[LDA on r²SCAN+rVV10 geometries] a shorted capacitor of wurtzite Al0.67Sc0.33N (0001) between Ti-ended TiN(111) electrodes, 8 cation planes thick, ordered alloy with zigzag chains of the rarer cation, rock-salt TiN strained to fit the film, abrupt single-domain model, polarized from bottom to top, with one added N atom in the layer of cation plane 2 from the bottom, one per 55 Å², neutral cell (remark: not checked against measurements; the electrode is strained by up to 5.6%): added-N formation energy with N2 at 0 K as reference, no corrections = 0.98 eV